[r2SCAN on HSE06 geometries] AlN, Ge–N complex (Ge_Al–Nᵢ), charge -1, spin 1/2, about Cs symmetry, nucleus: N with 1 N at 1.47 Å, 1 Ge at 1.79 Å and 3 Al at 2.02 to 2.18 Å, part of the defect, 1.79 Å from the atom with the most spin (remark: this charge is never the stable one; in a test radical the isotropic part was over 25% off the all-electron value): ¹⁴N isotropic hyperfine coupling constant = -5.27 MHz, axial part b of the ¹⁴N hyperfine interaction (A∥ = a_iso + 2b) = 0.34 MHz
[HSE06 hybrid DFT] baddeleyite-type HfO₂, Ba–N complex (BaHf–NO), charge +2, spin 1/2, on the O site with 3 Hf at a mean 2.08 Å, about C1 symmetry, nucleus: N with 2 O at 1.34 to 1.36 Å, 2 Hf at 2.26 to 2.67 Å and 1 Ba at 2.85 Å, part of the defect and with the most spin: ¹⁴N isotropic hyperfine coupling constant = 49.3 MHz, axial part b of the ¹⁴N hyperfine interaction (A∥ = a_iso + 2b) = 39.1 MHz, ¹⁴N nuclear quadrupole coupling constant = 5.19 MHz, electric field gradient asymmetry parameter = 0.40, net unpaired spin inside the atomic Voronoi polyhedron = 0.625 electrons, s-orbital spin population in the atom's PAW sphere = 0.024 electrons
[PBEsol on HSE06 geometries] h-BN (space group P63/mmc), vacancy of B, at the measured lattice, charge 0, spin 1/2, about C2v symmetry, nucleus: N with 3 B at 1.45 to 1.46 Å, 4.42 Å from the atom with the most spin, mean of 2 alike (remark: may be spin-contaminated): ¹⁴N isotropic hyperfine coupling constant = -7.08 MHz, axial part b of the ¹⁴N hyperfine interaction (A∥ = a_iso + 2b) = -2.20 MHz, ¹⁴N nuclear quadrupole coupling constant = 0.59 MHz, net unpaired spin inside the atomic Voronoi polyhedron = -0.035 electrons
[DD-PBE0 on HSE06 geometries] β-Si₃N₄, substitutional Nb on the Si site (NbSi), charge -1, spin 1, about Cs symmetry, nucleus: N with 2 Si at 1.69 Å and 1 Nb at 2.13 Å, 2.13 Å from the atom with the most spin: ¹⁴N isotropic hyperfine coupling constant = -3.86 MHz, axial part b of the ¹⁴N hyperfine interaction (A∥ = a_iso + 2b) = -0.33 MHz, ¹⁴N nuclear quadrupole coupling constant = -1.53 MHz, net unpaired spin inside the atomic Voronoi polyhedron = 0.068 electrons
[PBEsol on HSE06 geometries] anatase (TiO₂), Al–N complex (AlTi–NO), charge +1, spin 1/2, about Cs symmetry, nucleus: N with 1 O at 1.33 Å, 1 Al at 1.88 Å and 1 Ti at 1.95 Å, part of the defect and with the most spin: ¹⁴N isotropic hyperfine coupling constant = 13.6 MHz, axial part b of the ¹⁴N hyperfine interaction (A∥ = a_iso + 2b) = 29.1 MHz, ¹⁴N nuclear quadrupole coupling constant = -4.80 MHz, net unpaired spin inside the atomic Voronoi polyhedron = 0.560 electrons
[DD-PBE0 on HSE06 geometries] GaN, Cd–Zn complex (CdGa–ZnGa), charge 0, spin 1, about C1 symmetry, nucleus: N with 2 Ga at 1.91 to 1.93 Å, 1 Zn at 2.02 Å and 1 Cd at 2.17 Å, with the most spin: ¹⁴N isotropic hyperfine coupling constant = 8.78 MHz, axial part b of the ¹⁴N hyperfine interaction (A∥ = a_iso + 2b) = 11.6 MHz, ¹⁴N nuclear quadrupole coupling constant = 3.39 MHz, net unpaired spin inside the atomic Voronoi polyhedron = 0.536 electrons
[DD-PBE0 on HSE06 geometries] Si2N2O (space group Cmc21), B on Si's site next to N on O's site, charge 0, spin 1, about C1 symmetry, nucleus: N with 1 B at 1.55 Å and 2 Si at 1.72 to 1.73 Å, 2.53 Å from the atom with the most spin: ¹⁴N isotropic hyperfine coupling constant = 2.53 MHz, axial part b of the ¹⁴N hyperfine interaction (A∥ = a_iso + 2b) = 1.63 MHz, ¹⁴N nuclear quadrupole coupling constant = -2.23 MHz, net unpaired spin inside the atomic Voronoi polyhedron = 0.052 electrons
[r2SCAN on HSE06 geometries] θ-Al₂O₃, N–vacancy complex (NO–VAl), charge 0, spin 1, on the Al site with 4 O at a mean 1.77 Å and the O site with 3 Al at a mean 1.83 Å, about Cs symmetry, nucleus: N with 1 O at 1.27 Å and 1 Al at 2.30 Å, part of the defect and with the most spin (remark: in a test radical the isotropic part was over 25% off the all-electron value): ¹⁴N isotropic hyperfine coupling constant = 52.6 MHz, axial part b of the ¹⁴N hyperfine interaction (A∥ = a_iso + 2b) = -21.0 MHz